{"compound": "Tl2Li5", "space_group": "R-3m, no. 166", "method": "PBEsol", "ratio of the resistivity along the least conductive direction to that along the most conductive": 1.04, "ρph(300 K) along the most conductive axis [μΩ cm]": 18.20, "300 K nanowire resistivity for a square cross section 8 nm on a side [μΩ cm]": 32.2, "τ_Drude(300 K) [fs]": 8.0, "plasma frequency (PBEsol) [eV]": 5.77, "phonon-limited electrical resistivity at 77 K from the Ziman formula [μΩ cm]": 3.36}
{"compound": "Al2YSi2", "space_group": "P-3m1, no. 164", "method": "PBEsol", "ratio of the resistivity along the least conductive direction to that along the most conductive": 9.36, "ρph(300 K) along the most conductive axis [μΩ cm]": 10.06, "300 K nanowire resistivity for a square cross section 8 nm on a side [μΩ cm]": 19.6, "τ_Drude(300 K) [fs]": 15.6, "plasma frequency (PBEsol) [eV]": 4.68, "phonon-limited electrical resistivity at 77 K from the Ziman formula [μΩ cm]": 1.82}
{"compound": "TiGeSb", "space_group": "P4/nmm, no. 129", "method": "PBEsol", "ratio of the resistivity along the least conductive direction to that along the most conductive": 3.78, "ρph(300 K) along the most conductive axis [μΩ cm]": 16.03, "300 K nanowire resistivity for a square cross section 8 nm on a side [μΩ cm]": 34.3, "τ_Drude(300 K) [fs]": 14.3, "plasma frequency (PBEsol) [eV]": 4.01, "phonon-limited electrical resistivity at 77 K from the Ziman formula [μΩ cm]": 2.65}
{"compound": "CuZrSiAs", "space_group": "P4/nmm, no. 129", "method": "PBEsol", "ratio of the resistivity along the least conductive direction to that along the most conductive": 2.84, "ρph(300 K) along the most conductive axis [μΩ cm]": 14.08, "300 K nanowire resistivity for a square cross section 8 nm on a side [μΩ cm]": 49.8}
{"compound": "rock-salt TaC", "method": "PBEsol", "ratio of the resistivity along the least conductive direction to that along the most conductive": 1.00, "ρph(300 K) along the most conductive axis [μΩ cm]": 14.77, "300 K nanowire resistivity for a square cross section 8 nm on a side [μΩ cm]": 19.5}
{"compound": "Ba2NaO", "space_group": "Cmme, no. 67", "method": "PBEsol", "ratio of the resistivity along the least conductive direction to that along the most conductive": 1.62, "ρph(300 K) along the most conductive axis [μΩ cm]": 24.17, "300 K nanowire resistivity for a square cross section 8 nm on a side [μΩ cm]": 45.9}
{"compound": "Ga3CuY2", "space_group": "P3m1, no. 156", "method": "PBEsol", "ratio of the resistivity along the least conductive direction to that along the most conductive": 4.28, "ρph(300 K) along the most conductive axis [μΩ cm]": 22.28, "300 K nanowire resistivity for a square cross section 8 nm on a side [μΩ cm]": 46.3, "τ_Drude(300 K) [fs]": 22.7, "plasma frequency (PBEsol) [eV]": 2.68, "phonon-limited electrical resistivity at 77 K from the Ziman formula [μΩ cm]": 4.96}
{"compound": "NiCaGeH", "space_group": "P4/nmm, no. 129", "method": "PBEsol", "ratio of the resistivity along the least conductive direction to that along the most conductive": 5.35, "ρph(300 K) along the most conductive axis [μΩ cm]": 16.46, "300 K nanowire resistivity for a square cross section 8 nm on a side [μΩ cm]": 25.2}
{"compound": "Hg2Pt", "space_group": "P4/mmm, no. 123", "method": "PBEsol", "ratio of the resistivity along the least conductive direction to that along the most conductive": 1.80, "ρph(300 K) along the most conductive axis [μΩ cm]": 6.98, "300 K nanowire resistivity for a square cross section 8 nm on a side [μΩ cm]": 20.0, "τ_Drude(300 K) [fs]": 14.5, "plasma frequency (PBEsol) [eV]": 6.41, "phonon-limited electrical resistivity at 77 K from the Ziman formula [μΩ cm]": 1.88}
{"compound": "LiPd3H2", "space_group": "Cmmm", "method": "PBEsol", "ratio of the resistivity along the least conductive direction to that along the most conductive": 2.12, "ρph(300 K) along the most conductive axis [μΩ cm]": 9.70, "300 K nanowire resistivity for a square cross section 8 nm on a side [μΩ cm]": 18.8, "τ_Drude(300 K) [fs]": 16.2, "plasma frequency (PBEsol) [eV]": 4.82, "phonon-limited electrical resistivity at 77 K from the Ziman formula [μΩ cm]": 1.39}